the barium strontium tin sulfide BaSrSn₂S₄ (P2/m) was studied in HSE06 (remark: doubtful: it includes the strain energy of another functional's geometry), where its ΔEf equals -1.3 eV atom⁻¹. Within r2SCAN, the Ag-Zr-Al compound AgZr₆Al (P4/mmm) is found to have a ΔEf of -0.2 eV atom⁻¹. WNbGe₂Si₂ (Cmmm) was studied in HSE06 (remark: doubtful: it includes the strain energy of another functional's geometry), where its ΔEf equals -0.3 eV atom⁻¹. the Zr-In-Al compound ZrIn₂Al (I-4m2) was studied in LDA, where its ΔEf equals -0.3 eV atom⁻¹. the lithium strontium iodide Li₂SrI₄ (C2/m) was studied in r2SCAN, where its ΔEf equals -1.8 eV atom⁻¹. ordered Ca₅Mg₀.₅Cd₀.₅ (I4/mmm) was studied in MACE-MPA-0 (machine-learned potential), where its ΔEf equals -0.1 eV atom⁻¹. Within r2SCAN+D3(BJ)-ATM, Y₄N₂Br₃Cl₃ (Cm) is found to have a ΔEf of -2.4 eV atom⁻¹. the strontium gold antimonide Sr₂AuSb (P4/mmm) was studied in PET-OMAD-S (machine-learned potential), where its ΔEf equals -0.8 eV atom⁻¹. CuAg (P-6m2) was studied in PBEsol, where its ΔEf equals 0.1 eV atom⁻¹. Within LDA, Ti₃Ge₄Si₂ (C222) (remark: doubtful: it includes the strain energy of another functional's geometry) is found to have a ΔEf of -0.5 eV atom⁻¹. Within HSE06, barium hafnium sulfide (BaHfS₃) (R-3c) is found to have a ΔEf of -2.0 eV atom⁻¹. Within PET-OMat-S+D3(BJ) (machine-learned potential), MgHgS2 (Pmc21) is found to have a ΔEf of -0.8 eV atom⁻¹. WVSi₂C₄ (P3m1) was studied in LDA (remark: doubtful: it includes the strain energy of another functional's geometry), where its ΔEf equals 0.1 eV atom⁻¹. Hf2ZnIn (P4/mmm) was studied in PET-MAD-S 1.6 (machine-learned potential), where its ΔEf equals -0.2 eV atom⁻¹. Within SG4, the Mg-Pt-Cu-Ga compound MgPtCuGa (F-43m) is found to have a ΔEf of -0.5 eV atom⁻¹. Within r2SCAN+D3(BJ), MgYPdAg (F-43m) is found to have a ΔEf of -0.5 eV atom⁻¹.